Simulation summary

[PBEsol ΔSCF on r2SCAN+rVV10 geometries] pristine Ru(0001), As atom (bonded to 3 H, and to Ru of the surface) of intact adsorbed AsH3, coverage 0.99 per nm² (remark: not checked against measurements; at best metastable, as a reacted form is lower): As 3d5/2 chemical shift from arsenic bonded to 3 H in the free AsH₃ molecule, vacuum-referenced by adding the adsorbate-free surface's work function = -1.39 eV